Computed values

HfZrO4 (space group P21), (100) surface, 15.3 Å film by WC (remark: doubtful: it includes the strain energy of another functional's geometry) => surface energy 1.7 J/m²
Cd3HgTe4 (space group Cm), (010) surface, 11.5 Å film by PBEsol => surface energy 0.2 J/m²
wurtzite AlP (space group P63mc), (10-10) surface, 16.7 Å film by PBEsol => surface energy 0.9 J/m²
ordered MgSn$_{0.5}$Si$_{0.5}$N$_2$(100) (space group I$\bar{4}$), film 11.8 angstroms in thickness by PET-OMat-S (machine-learned potential) => surface energy 2.7 J/m²
GeSiN$_2$O(100) (space group P2$_1$), film 4.8 angstroms in thickness by revPBE (remark: doubtful: it includes the strain energy of another functional's geometry) => surface energy 1.5 J/m²
SiC(10$\bar{1}$0) (space group P6$_3$/mmc), film 5.0 angstroms in thickness by non-SCC DFTB (tight binding) => surface energy 1.4 J/m² [lab value: SiC (hexagonal, P63mc): mean surface energy 3 J/m²]
PtAu(11$\bar{2}$0) (space group P$\bar{6}$m2), film 5.6 angstroms in thickness by WC (remark: doubtful: it includes the strain energy of another functional's geometry) => surface energy 1.9 J/m²
Ru2P (space group Fm-3m), (111) surface, 12.7 Å film by PBEsol => surface energy 2.1 J/m²
hcp Ni(0001), film 6.1 angstroms in thickness by MEAM (force field) => surface energy 1.6 J/m² [lab value: Ni (Fm-3m): mean surface energy 2.28 J/m²]
InGa2P3 (space group P3m1), (11-20) surface, 5.9 Å film by PET-OMat-S (machine-learned potential) => surface energy 0.7 J/m²
ordered Mg$_{0.25}$Cd$_{0.25}$Zn$_{0.5}$O(010) (space group Amm2), film 3.9 angstroms in thickness by r²SCAN+rVV10 (remark: doubtful: it includes the strain energy of another functional's geometry) => surface energy 3.0 J/m²
BAlAsSb(11$\bar{2}$0) (space group R3m), film 3.8 angstroms in thickness by r2SCAN (remark: doubtful: it includes the strain energy of another functional's geometry) => surface energy 0.7 J/m²
Mo$_3$CP$_2$(10$\bar{1}$0) (space group R32), film 4.7 angstroms in thickness by MACE-MPA-0 (machine-learned potential) => surface energy 1.9 J/m²
Ta5NbC6 (space group C2/m), (010) surface, 4.8 Å film by SevenNet-0 (machine-learned potential) => surface energy 2.9 J/m²
Ta2NbC3 (space group P-62m), (10-11) surface, 5.0 Å film by PBEsol => surface energy 2.4 J/m²
GeSiO4 (space group Cmmm), (010) surface, 9.3 Å film by vdW-DF-cx => surface energy 1.5 J/m²
TiAuCu2 (space group P4/mmm), (110) surface, 8.9 Å film by PET-OMat-S (machine-learned potential) => surface energy 1.3 J/m²
FeB-type TiSi(100) (space group Pnma), film 9.7 angstroms in thickness by PBEsol => surface energy 2.6 J/m²
SiO$_2$(100) (space group I4$_1$/amd), film 3.5 angstroms in thickness by rigid-ion Morse (force field) => surface energy 1.9 J/m² [lab value: SiO2 (phase not stated): mean surface energy 0.3 J/m²]
w-BN(10$\bar{1}$0), film 11.0 angstroms in thickness by PET-MAD-S 1.6 (machine-learned potential) => surface energy 2.2 J/m²
fcc Co(001), film 3.5 angstroms in thickness by vdW-DF-cx (remark: doubtful: it includes the strain energy of another functional's geometry) => surface energy 3.3 J/m² [lab value: Co (Fm-3m): mean surface energy 2.282 J/m² (high temperature, near melting point)]
Li$_2$LuCl$_5$(100) (space group I4/m), film 8.1 angstroms in thickness by LDA => surface energy 0.5 J/m²
LuNi$_2$B$_2$C(100) (space group I4/mmm), film 5.2 angstroms in thickness by PBE => surface energy 2.2 J/m²
PdNiSi$_2$(010) (space group Pmmn), film 4.9 angstroms in thickness by PBEsol => surface energy 1.6 J/m²